The point defect Pt_i in quartz (O2Si) (P3_221) (charge +2) was studied in r²SCAN (remark: such values missed their lab check), where its O 1s binding energy shift from the defect-free crystal in the initial-state approximation, for one atom 2.0 Å from the defect centre (lower value of 2 site types at this distance) equals 3.55 eV, its O 1s BE shift vs. defect-free bulk in the initial-state approximation (single atom 2.0 Å from the defect centre, higher-valued of 2 environments at this distance) equals 4.07 eV, its initial-state shift in O 1s core-electron binding energy (ΔCEBE) from its perfect-crystal value, for a single atom 2.1 Å from the defect center equals 3.87 eV, its initial-state shift in O 1s core-electron binding energy (ΔCEBE) from its perfect-crystal value, for a single atom 2.2 Å from the defect center equals 3.48 eV, its O 1s binding energy shift from the defect-free crystal in the initial-state approximation, for one atom 2.8 Å from the defect centre (lower value of 2 site types at this distance) equals 1.82 eV and its O 1s BE shift vs. defect-free bulk in the initial-state approximation (single atom 2.8 Å from the defect centre, higher-valued of 2 environments at this distance) equals 2.00 eV.

Within rev-vdW-DF2, Zn in place of one Al atom in the top plane of the Al/Ni-terminated NiAl(110) surface is found to have a Zn height above the topmost atoms of the clean surface of 0.03 angstrom, a displacement Δr of Zn from its nominal lattice site of 0.03 angstrom, a d_min(Zn–Ni) of 2.54 angstrom, a d_min(Zn–Al) of 2.87 angstrom, a Bader charge of the zinc atom of 0.13 e and a maximal displacement magnitude among host atoms of 0.04 angstrom.

The point defect Zr_i in Si (in its lowest form at each charge) was studied in DD-r2SCAN (remark: the spin is unsure), where its relaxation volume for q = +2, EF at the VBM equals 18.3 Å3, its relaxation volume of the defect with charge +2, electron chemical potential at the CBM equals 12.9 Å3, its linear strain dependence of the formation energy under in-plane biaxial tension on (001), defect charge +2, Fermi level pinned at the valence band edge equals -143 meV/%, its minimum ∂E_form/∂ε over orientations, uniaxial tension along [110] with lateral relaxation, charge state +2, Fermi level at Ev equals -73 meV/% and its max ∂E_form/∂ε for [110] uniaxial stress, tension positive, maximum taken over orientations, charge state q = +2, εF = VBM equals -61 meV/%.

An In atom (bonded to 5 O; 3.74 Å from the defect) at interstitial H (charge -1; as a hydroxyl; nearest metals Ga at 2.5 Å, Ga at 2.7 Å, In at 2.7 Å, Zn at 2.7 Å and Ga at 2.8 Å) in a-InGaZnO4 was studied in r²SCAN (remark: such values missed their lab check, which had only other elements; a learned potential made the glass; it may ionize in a larger cell; metals trap two of the electrons, and in HSE06 such forms are almost never as stable as charge +1; includes a lasting rearrangement of the glass; the sign means little, as η is near 1), where its nuclear quadrupole interaction constant C_Q(¹¹⁵In) equals 154 MHz and its electric field gradient asymmetry parameter equals 0.99.

The point defect Ti_Mg in MgO (in its lowest form at each charge) was studied in DD-r2SCAN (remark: not checked against measurements), where its relaxation volume for q = +1, EF at the VBM equals 2.4 Å3 and its relaxation volume of the defect with charge +1, electron chemical potential at the CBM equals 12.7 Å3.

Within rev-vdW-DF2//r2SCAN+rVV10, SiCl4 on GaN(0001) where each top Ga atom carries either OH (three in four) or H2O (one in four) (coverage 0.95 per nm², reacted: split into SiOCl3 (with O from the surface, unbound) and Cl (on Ga), 1 Si-Cl bond opened) (remark: not checked against measurements; the slab has an unscreened polarization field; the surface is metastable, as it has a lower form; other products may be lower) is found to have a reaction energy for chemisorption from the gas, with reaction at the surface (negative = exothermic) of -1.55 eV.

Within HSE06, interstitial H near the interfaces of HfO2 on an interfacial SiO2 layer on Si(110) (2.7 Å into the amorphous SiO2 from interface 3, the second interface of SiO2 with HfO2, bonded to 1 O at charge +1, bonded to 1 Hf at charge -1) (remark: one site in one model; its depth differs with its charge; this method missed its lab check) is found to have an effective correlation energy U (negative for negative-U behavior), charge state 0 of -2.17 eV.

LiIr (P-6m2) was studied in PBEsol + Boltzmann transport with electron-phonon scattering (remark: the same calculation in r2SCAN missed its lab check on Hall coefficients for a constant mean free path; so anisotropic that a polycrystal's value can lie far from the mean; numerically unsure, as it hardly conducts in one direction), where its ordinary Hall coefficient R0 at 295 K in a weak field parallel to a (negative for electron-like carriers) equals 0.418 ×10⁻¹⁰ m³/C, its initial slope dρ_H/dB of the ordinary Hall resistivity at 295 K for B ∥ c (negative if electron-like) equals 2.07 ×10⁻¹⁰ m³/C and its direction-averaged ordinary low-field Hall coefficient RH at 295 K (negative for electrons) equals 0.969 ×10⁻¹⁰ m³/C.

NH2NH(a) → NH2(a) + NH(a) on the ruthenium (0001) surface was studied in harmonic transition-state theory on RPBE//rev-vdW-DF2, where its log10 k_fwd (s⁻¹) at 200 °C equals 8.4, its log10 k_fwd (s⁻¹) at 300 °C equals 9.3, its log10 k_fwd (s⁻¹) at 400 °C equals 10.0 and its log10(k_rev/s⁻¹) at 300 °C, per site at unit coverages equals -5.1.

Al(CH3)3 adsorbed on Al-terminated θ-CuAl2(001) precovered with 1.6 acac per nm² (1.83 nm² cell, acac: acetylacetonate) was studied in rev-vdW-DF2 (remark: the surface itself rearranges), where its largest Al-C bond length inside the adsorbate equals 2.00 angstrom.

Within LDA, Ca-doped tetragonal (P42/nmc) Hf0.5Zr0.5O2 with Ca on 3.12% of cation sites and compensating vacancies on 1.56% of O sites (clamped to the polar phase's (111) plane at +2% biaxial strain, in its own lowest orientation, one quasi-random Zr16Hf15CaO63 cell) (remark: the same calculation in r2SCAN+rVV10 missed its lab check; the tetragonal cell is distorted, and is tetragonal only on average) is found to have a relative energy (polar Pca2_1 film = 0) of 7.4 meV per formula unit.

The reaction Ru(EtCp)2 → C14H17Ru* + H* (by C-H scission; Ru(EtCp)2 = bis(ethylcyclopentadienyl)ruthenium) on native oxide of molybdenum, modeled as amorphous MoO3 with 4.1 OH per nm² (1.46 nm² cell, gas at 10 Pa) was studied in transition-state theory on rev-vdW-DF2//r2SCAN+rVV10 (remark: this method missed its lab check on sticking probabilities; a lower path may exist; an electron probably moves on adsorption; its electronic state is in doubt; one patch of a glass that a learned potential made; the adsorbed molecule is an ion; with estimated vibrations), where its log10 of the rate constant from the adsorbed state in s⁻¹ at 250 °C equals -1.5.

gaseous GeCl2(NMe2)2 (name: dichlorobis(dimethylamino)germane) was studied in ωB97X-D3(BJ), where its distance from central Ge to ligand Cl equals 2.148 angstrom, its distance from central Ge to ligand N equals 1.804 angstrom, its angle subtended at Ge by two Cl atoms equals 106 deg, its smallest angle subtended at germanium by its chlorine and nitrogen neighbours equals 108 deg, its largest Cl–Ge–N bond angle equals 113 deg and its angle subtended at Ge by two N atoms equals 110 deg.

a single gas-phase pair of neutral Cu and Se atoms (lowest electronic state found, classical scattering by the repulsive part of the potential, by centre-of-mass energy) was studied in scalar-relativistic r2SCAN (remark: not checked against measurements), where its momentum-transport cross section for collisions at 100 eV equals 3.59 Å², its momentum-transport cross section for collisions at 300 eV equals 2.32 Å², its momentum-transport cross section for collisions at 1000 eV equals 1.30 Å² and its momentum-transport cross section for collisions at 3000 eV equals 0.661 Å².

TiCl4 adsorbed on chlorinated α-Al2O3(0001), with 5.1 terminal Cl and 5.1 bridging OH per nm² (coverage 0.73 per nm², intact) was studied in HSE06-D3//r2SCAN+rVV10 (remark: not checked against measurements), where its ΔE_ads (negative means binding) equals -0.37 eV.

Within PBE0-D3(BJ)//ωB97X-D3(BJ), the gas-phase dissociative ionization e⁻ + Si(O)MeF → SiOF + CH3⁺ + 2 e⁻ (remark: not checked against measurements) is found to have a 0 K thermochemical threshold energy of 13.68 eV.